[Sr(C₅H₇O₂)(H₂O)₆]⁺(aq), dodecahedral, singlet, ligand bound by 2 carbonyl O; ligand, in any protonation state: acetylacetonate by B3LYP-D4/C-PCM with no outer waters -> r(O–H) for the most positive H 0.969 Å, E_ZPE 654.6 kJ/mol, coordination number of strontium 8
aqueous [Ru(NH₃)₅(H₂O)]³⁺ ion, doublet state, octahedral geometry by B3LYP-D4/C-PCM with no outer waters -> r(O–H) for the most positive H 0.973 Å, E_ZPE 585.5 kJ/mol, coordination number of ruthenium 6
[Ni(C₃H₄N₂)(H₂O)₅]²⁺(aq), octahedral, triplet, ligand bound by 1 ring N, protonated at ring N; ligand, in any protonation state: imidazole by B3LYP-D4/C-PCM with no outer waters -> r(O–H) for the most positive H 0.971 Å, E_ZPE 516.9 kJ/mol, coordination number of nickel 6
[RuO₂F(OH)(H₂O)] in water, trigonal bipyramidal, triplet by B3LYP-D4/C-PCM with no outer waters -> r(O–H) for the most positive H 0.975 Å, E_ZPE 124.2 kJ/mol, coordination number of ruthenium 5
SnCl₂(OH)₃(H₂O)⁻ (aq), oct., spin mult. 1 by B3LYP-D4/C-PCM with no outer waters -> r(O–H) for the most positive H 0.972 Å, E_ZPE 171.2 kJ/mol, coordination number of tin 6
[MoF₅(H₂O)]2− in water, octahedrally coordinated, quartet spin state by B3LYP-D4/C-PCM with no outer waters -> r(O–H) for the most positive H 0.972 Å, E_ZPE 85.0 kJ/mol, coordination number of molybdenum 6
[La(HO₂)(H₂O)₇]²⁺(aq), distorted capped square antiprismatic, singlet, ligand bound by 1 O and 1 OH, protonated at coordinated O; ligand, in any protonation state: peroxide by B3LYP-D4/C-PCM with no outer waters -> r(O–H) for the most positive H 0.970 Å, E_ZPE 471.3 kJ/mol, coordination number of lanthanum 9
Ce(C₂O₄)₂(H₂O)₄⁻ (aq), dodecahedral, doublet, ligand bound by 4 carboxyl O; ligand, in any protonation state: oxalate by B3LYP-D4/C-PCM with no outer waters -> r(O–H) for the most positive H 0.970 Å, E_ZPE 378.4 kJ/mol, coordination number of cerium 8
aqueous [NbF5(OH)]⁻, octahedral, singlet by B3LYP-D4/C-PCM with no outer waters -> r(O–H) for the most positive H 0.966 Å, E_ZPE 57.4 kJ/mol, coordination number of niobium 6
[MoCl₄(H₂O)₂] in water, distorted octahedral, triplet by B3LYP-D4/C-PCM with no outer waters -> r(O–H) for the most positive H 0.973 Å, E_ZPE 143.1 kJ/mol, coordination number of molybdenum 6
aqueous [PtCl(OH)4(H2O)]⁻, octahedral, singlet by B3LYP-D4/C-PCM with no outer waters -> r(O–H) for the most positive H 0.976 Å, E_ZPE 210.1 kJ/mol, coordination number of platinum 6
aqueous [Zn(C4H4O6)(OH)(H2O)3]⁻, distorted trigonal bipyramidal, singlet, ligand bound by 1 carboxyl O, protonated at alcohol O ×2; ligand, in any protonation state: L-tartrate by B3LYP-D4/C-PCM with no outer waters -> r(O–H) for the most positive H 0.971 Å, E_ZPE 465.7 kJ/mol, coordination number of zinc 5